Calculated properties

r²SCAN run on ScMg3Zr3 (P63/m, #176) finished: L* (CIELAB colour) = 81, CIELAB red-green coordinate a* = 1, b* = -1, CIELAB chroma = 2